Simulation summary

[the study of doping limits (r2SCAN, against HSE06's band edges)] TbNiBi (F-43m, cubic): n-type doping limit below the conduction band minimum = -0.642 eV, p-type Fermi level limit above Ev = -1.02 eV
[the study of doping limits (r2SCAN, against HSE06's band edges)] LiLa2TaO6 (P21/c): n-type doping limit below the conduction band minimum = 0.82 eV, p-type Fermi level limit above Ev = 1.83 eV